HSE06 ΔSCF on r²SCAN+rVV10 geometries run on hydroxylated α-Al2O3(0001), with 15.3 bridging OH per nm², C atom (in C8H10O2Ru; bonded to 2 H, C and Ru; one of 2 alike) of the adsorbed product of the step Ru(dmbd)(CO)3 → Ru(dmbd)(CO)2* + CO (dmbd = 2,3-dimethylbutadiene), coverage 0.73 per nm² (remark: not checked against measurements; the product may have lower forms) finished: core-level C 1s binding-energy shift (relative to C bonded to 2 H, C and Ru in gaseous Ru(dmbd)(CO)3) = -1.40 eV
PBEsol ΔSCF on r²SCAN+rVV10 geometries run on amorphous Si3N4 with NH2 and NH surface densities of 4.3 and 4.3 nm⁻², respectively, C atom (in C4H8O; bonded to 2 H and 2 C; one of 2 alike) of reacted butanal (inserted into a surface Si-N bond), adsorption density 0.86 nm⁻² (remark: not checked against measurements; one small patch, and a learned potential made the glass; the surface is metastable, as it has a lower form; other products may be lower) finished: core-level C 1s binding-energy shift (relative to C bonded to 2 H and 2 C in gaseous butanal, 1.50 and 1.52 Å from its heavy neighbours) = -2.06 eV
PBEsol ΔSCF on r²SCAN+rVV10 geometries run on pristine Rh(111), C atom (in CH3; bonded to 3 H, and to 3 Rh of the surface) of reacted GaMe3 (split into CH3Ga (on Rh) and 2 × CH3 (on Rh)), adsorption density 1.01 nm⁻² (remark: not checked against measurements; other products may be lower) finished: ΔBE(C 1s) vs. C bonded to 3 H and Ga in GaMe3(g) (adsorbate-free surface work function added) = -0.19 eV
RPBE ΔSCF on r²SCAN+rVV10 geometries run on bare C54-TiSi2(001), C atom (bonded to 3 H and Pt, and to Ti of the surface) of intact adsorbed Pt(MeCp)Me3, coverage 0.64 per nm² (remark: not checked against measurements; the thin slab distorts; the surface is metastable, as it has a lower form; partly dissociated, with a bond stretched by over 18%; at best metastable, as a reacted form is lower) finished: shift in carbon 1s binding energy from that of carbon bonded to 3 H and Pt in gaseous trimethyl(methylcyclopentadienyl)platinum(IV), after addition of the adsorbate-free surface's work function = -1.17 eV
RPBE ΔSCF on r²SCAN+rVV10 geometries run on bare Mo(110), C atom (bonded to H, 2 C and Ru; one of 4 alike) of intact adsorbed Ru(EtCp)2, coverage 0.89 per nm² (remark: not checked against measurements; partly dissociated, with a bond stretched by over 18%) finished: C 1s binding energy shift relative to C bonded to H, 2 C and Ru in gas-phase Ru(EtCp)2 (1.43, 1.43 and 2.18 Å from its heavy neighbors), with the adsorbate-free surface's work function added = -0.84 eV
RPBE ΔSCF on r²SCAN+rVV10 geometries run on Ru(0001), with a quarter layer of O in hcp hollows (2×2), C atom (bonded to 3 H and Si; C-Si 1.86 Å; one of 2 alike) of intact adsorbed SiMe3(NMe2), coverage 0.99 per nm² (remark: not checked against measurements; the hole is probably overscreened in this small cell) finished: C 1s core-level shift vs. C bound to 3 H and Si in gas-phase DMATMS after adding the work function of the adsorbate-free surface = -0.16 eV
HSE06 ΔSCF on r²SCAN+rVV10 geometries run on H–Si(100)(2×1) with one Si–H bond per dimer atom, C atom (in C9H24HfN3; bonded to 3 H and N; one of 3 alike) of the adsorbed product of the step Si-H* + Hf(NEtMe)4 → Si-Hf(NEtMe)3* + HNEtMe, adsorption density 0.85 nm⁻² (remark: not checked against measurements; the product may have lower forms) finished: carbon 1s core-level shift (CLS) from the C site with 3 H and one N as nearest neighbours in an isolated Hf(NEtMe)4 molecule = -0.39 eV
HSE06 ΔSCF on r²SCAN+rVV10 geometries run on trimethylsilylated α-cristobalite SiO2(101) (2.4 OSiMe3/nm², 2.4 OH/nm²), C atom (in C3H6O; bonded to 3 H and C; one of 2 alike) of reacted acetone (turned into C4H9O (with CH3 from the slab, on Si)), adsorption density 0.61 nm⁻² (remark: not checked against measurements; one of several forms of this termination; other products may be lower) finished: core-level C 1s binding-energy shift (relative to C bonded to 3 H and C in gaseous acetone) = -1.99 eV
r²SCAN ΔSCF on r²SCAN+rVV10 geometries run on clean a-InGaZnO4 slab, C atom (in C2H5; bonded to 2 H and C, and to Ga of the surface) of reacted AlEt3 (split into C4H10Al (on O) and C2H5 (on Ga)), adsorption density 0.86 nm⁻² (remark: not checked against measurements; one small patch, and a learned potential made the glass; other products may be lower) finished: C 1s binding energy minus that of C with bonds to 2 H, C and Al in triethylaluminium vapour = 0.37 eV, initial-state part of the C 1s shift (relative to C bonded to 2 H, C and Al in gaseous AlEt3) = 1.56 eV, final-state (screening) part of the C 1s shift (relative to C bonded to 2 H, C and Al in gaseous AlEt3) = -1.19 eV
RPBE ΔSCF on r²SCAN+rVV10 geometries run on pristine Ir(111), C atom (bonded to 3 H and Si; one of 3 alike) of intact adsorbed SiMe3(OMe), adsorption density 0.98 nm⁻² (remark: not checked against measurements) finished: core-level C 1s binding-energy shift (relative to C bonded to 3 H and Si in gaseous SiMe3(OMe), after adding the adsorbate-free surface's work function) = -0.86 eV
PBEsol ΔSCF on r²SCAN+rVV10 geometries run on surface-hydroxylated m-HfO2(-111) (2.3 OH_t and 2.3 OH_br per nm²), C atom (bonded to 3 C and Hf; one of 2 alike) of intact adsorbed Hf(MeCp)2Me(OMe), adsorption density 0.76 nm⁻² (remark: not checked against measurements) finished: core-level C 1s binding-energy shift (relative to C bonded to 3 C and Hf in gaseous Hf(MeCp)2Me(OMe)) = -0.33 eV
r²SCAN ΔSCF on r²SCAN+rVV10 geometries run on pristine Co(0001), C atom (bonded to 3 H and C; one of 2 alike) of intact adsorbed iPrOH, adsorption density 1.19 nm⁻² (remark: not checked against measurements; the hole is probably overscreened in this small cell) finished: core-level C 1s binding-energy shift (relative to C bonded to 3 H and C in gaseous iPrOH, after adding the adsorbate-free surface's work function) = -0.74 eV, final-state (screening) part of the C 1s shift (relative to C bonded to 3 H and C in gaseous iPrOH, after adding the adsorbate-free surface's work function) = -2.01 eV
r²SCAN ΔSCF on r²SCAN+rVV10 geometries run on clean RuAl(110) slab, C atom (in C2H7NSi; bonded to 3 H and N; one of 2 alike) of reacted SiH3(NMe2) (split into C2H7NSi (on Al and Ru) and 2 × H (on Ru)), adsorption density 1.00 nm⁻² (remark: not checked against measurements; other products may be lower) finished: core-level C 1s binding-energy shift (relative to C bonded to 3 H and N in gaseous SiH3(NMe2), after adding the adsorbate-free surface's work function) = -1.49 eV, initial-state part of the C 1s shift (relative to C bonded to 3 H and N in gaseous SiH3(NMe2), after adding the adsorbate-free surface's work function) = 0.80 eV, final-state (screening) part of the C 1s shift (relative to C bonded to 3 H and N in gaseous SiH3(NMe2), after adding the adsorbate-free surface's work function) = -2.29 eV
PBEsol ΔSCF on r²SCAN+rVV10 geometries run on monoclinic ZrO2(-111) hydroxylated to 4.5 bridged OH groups/nm², C atom (in C5H7O2; bonded to O and 2 C; one of 2 alike) of reacted acetylacetone (enol) (split into C5H7O2 (on Zr) and H (on O)), adsorption density 0.75 nm⁻² (remark: not checked against measurements; other products may be lower; less sure, as electrons probably drifted into a level that the hole pulls down) finished: shift in carbon 1s binding energy from that of carbon bonded to O and 2 C in gaseous acetylacetone at heavy-atom distances of 1.25, 1.43 and 1.50 Å = -1.21 eV
r²SCAN ΔSCF on r²SCAN+rVV10 geometries run on bare NiSi(010), in the setting Pnma, whose b is the shortest axis, C atom (in C4H10AlO; bonded to H, O and 2 C) of reacted AlMe2(OiPr) (split into C4H10AlO (on Ni and Si) and CH3 (on Si)), coverage 0.44 per nm² (remark: not checked against measurements; the thin slab distorts; the surface is metastable, as it has a lower form; other products may be lower) finished: core-level C 1s binding-energy shift (relative to C bonded to H, O and 2 C in gaseous AlMe2(OiPr), after adding the adsorbate-free surface's work function) = -0.34 eV, initial-state part of the C 1s shift (relative to C bonded to H, O and 2 C in gaseous AlMe2(OiPr), after adding the adsorbate-free surface's work function) = 1.70 eV, final-state (screening) part of the C 1s shift (relative to C bonded to H, O and 2 C in gaseous AlMe2(OiPr), after adding the adsorbate-free surface's work function) = -2.04 eV
r²SCAN ΔSCF run on 4H-silicon carbide, S_Si defect, 4H polytype, charge -2, on the Si site with 4 C at 1.88 to 1.89 Å, atom: C with 3 Si at 1.78 Å, 2.7 Å from the defect (remark: such values missed their lab check) finished: C 1s binding energy shift with respect to the corresponding site in the pristine bulk = -2.59 eV, C 1s BE shift referenced to the mean over C sites in the pristine host = -2.62 eV, initial-state contribution to the C 1s core-level shift relative to the same site in the perfect crystal = -2.31 eV, ΔEB(C 1s) due to final-state effects (vs. the same site in the pristine host) = -0.28 eV
HSE06 ΔSCF run on SiO2/4H-SiC structure with polar interfaces, C atom (bonded to 1 C at 1.67 Å and 3 Si at 1.93 to 1.94 Å; bonded to the added C; 5.9 Å into the 4H-SiC from the interface at the C face (000-1) of 4H-SiC) at C on Si's site (charge 0; 6.4 Å into the 4H-SiC from the interface at the C face (000-1) of 4H-SiC) in a stack (remark: atoms' shifts narrowly missed their lab check; one small model of the interface) finished: C 1s core-level shift relative to the same atom in the defect-free structure = 0.69 eV
RPBE ΔSCF on r²SCAN+rVV10 geometries run on pristine W(110), C atom (in C3H7Si; bonded to 3 H and C) of reacted Si(nPr)Cl3 (split into C3H7Si (on W) and 3 × Cl (on W)), adsorption density 0.88 nm⁻² (remark: not checked against measurements; other products may be lower; a charge-transfer final state, so the main line may lie higher) finished: core-level C 1s binding-energy shift (relative to C bonded to 3 H and C in gaseous Si(nPr)Cl3, after adding the adsorbate-free surface's work function) = -1.47 eV